Calculated properties

Sr on Hf's site in HfZrO4 (Pc) (net spin 0 μB at charge 0 and 1 μB at charge -1) was studied in HISS (remark: a lower electronic state was found; one charge is never the lowest (negative U); the host also self-traps holes; such barriers missed their lab check, and real ones can be far lower), where its classical hole capture barrier at charge -1 from the configuration coordinate diagram equals 0.23 eV.
Within optB88-vdW//rev-vdW-DF2, the reaction H2O2* → 2 OH* on Mo(110) precovered with 2.9 (CH3)3CN per nm² (1.75 nm² cell) (remark: the same calculation in rev-vdW-DF2 missed its lab check on clean surfaces' barriers; no saddle, as the path falls straight to the products; a reactant or product has no intact minimum) is found to have a height of the proposed path's energy maximum above the individually adsorbed products of 5.42 eV and an apparent activation energy along the proposed path, relative to the reactant in the gas phase of -0.78 eV.
A Zn atom (bonded to 4 O; 3.63 Å from the defect) at an O vacancy (charge 0; the missing O was bonded to 1 In and 3 Zn; nearest metals Zn at 1.7 Å, In at 1.8 Å, Zn at 2.1 Å, Zn at 2.2 Å and Zn at 3.2 Å) in amorphous In-Zn-O with In:Zn = 1:5 was studied in LAK on r²SCAN geometries (remark: such values missed their lab check; a learned potential made the glass; includes a lasting rearrangement of the glass), where its ⁶⁷Zn quadrupole coupling constant (C_Q) equals 21.3 MHz.
Within rev-vdW-DF2, the band of the rock of CH3 bonded to Ga (the higher in wavenumber of 2 such; 2 modes per cell) at the reacting site after the step Hf-O-H* + GaMe3 → Hf-O-GaMe2* + CH4 (earlier: HfCl4 binds at O-H and loses Cl as HCl, then H2O replaces the grafted group's Cl with OH, releasing HCl (three times)) on OH-terminated α-cristobalite SiO2(101) with 4.9 single Si-OH groups per nm² (1.6 nm² cell) (remark: such values missed their lab check in r2SCAN+rVV10; the product may have lower forms) is found to have an intensity-weighted band center in the harmonic approximation of 746 1/cm.
Within DFT (r2SCAN), the cadmium–silicon complex (Cd(Ga)–Si(Ga)) in α-GaN (charge 0, C1 symmetry, local vibrational mode: the 9th highest of 10 found about its light atoms, in a phonon gap) (remark: the defect has a further local mode, which wasn't calculated) is found to have a fraction of the mode's kinetic energy localized on the defect's Si atom of 0.43, a normalized kinetic energy distribution (KED) weight in the mode for a neighboring N atom 1.79 Å away from the defect's Si of 0.11, a proportion of the vibrational mode's kinetic energy carried by an N neighbour 1.78 Å away from the Si of the defect (greater share of 2 such neighbours) of 0.09, a fraction of the mode's kinetic energy on an N atom 1.78 Å from the defect's Si (smaller fraction of 2 such atoms) of 0.05, a normalized kinetic energy distribution (KED) weight in the mode for a neighboring N atom 1.73 Å away from the defect's Si of 0.03 and a polar angle θ of the displacement relative to c (defect Si) of 28 °.
Within rev-vdW-DF2, the band of the symmetric Mo-O stretch of O bonded to Mo (one mode per cell) at the reacting site before the step O-MoO2Cl* + H2O → O-MoO2(OH)* + HCl (earlier: MoO2Cl2 binds at O-H and loses Cl as HCl) on amorphous InGaZnO4 surface model (OH coverage = 6.9 nm⁻²) (1.2 nm² cell) (remark: such values missed their lab check in r2SCAN+rVV10; one small patch, and a learned potential made the glass) is found to have a harmonic vibrational frequency of 954 1/cm.
MgZnO2 (Pmc21) with Si on 3.12% of the Mg sites (6.6×10²⁰ cm⁻³) (ordered alloy, periodic array of neutral dopants, at the undoped r2SCAN lattice, no spin-orbit coupling) was studied in TASK on r²SCAN geometries (remark: the same calculation in HSE06 missed its lab check), where its theoretical Δ(EC − EV) on doping for the host-like band edges equals -0.182 eV.
Within optB88-vdW//rev-vdW-DF2, the reaction Ni(dmap)2* + H* → Ni(dmap)* + Hdmap* on Al-terminated NiAl(100) (Hdmap: 1-dimethylamino-2-propanol, dmap: 1-dimethylamino-2-propoxide) (remark: this method puts whole depositions too far uphill; a bond is so stretched that an adsorbate may be little more than its pieces) is found to have a surface reaction energy ΔE, each adsorbate in its own cell of 0.97 eV.